HgGa2Po4 (space group I-4, no. 82) was studied in hybrid DFT (HSE06), where its calculated smallest valence-to-conduction band separation at the same k-point equals 0.36 eV and its calculated E_gap with SO coupling equals 0.00 eV.

Within r2SCAN+U, the lanthanum copper iron oxide La2CuFeO6 (space group P2_1/c, no. 14) is found to have a C44 of 76.5 GPa, a C55 of 87.2 GPa, a C66 of 79.5 GPa, a C15 of 1.3 GPa, a C25 of 1.6 GPa and a C35 of -2.8 GPa.

Within DFT (r2SCAN), the scandium hafnium phosphide ScHf2P2 (space group P4/mbm, no. 127) is found to have a bulk modulus K of 138 GPa.

Within DFT (r2SCAN), Y7Pd2Te2 (space group Imm2) is found to have an Y 4d electron count per atom (filled states) of 2.0, an occupied Y 4d band center relative to the Fermi level of -1.75 eV, a Pd 4d electron count per atom (filled states) of 9.2, an occupied Pd 4d band center relative to the Fermi level of -3.55 eV, a Te 5s electron count per atom (filled states) of 1.6 and an occupied Te 5s band center relative to the Fermi level of -12.43 eV.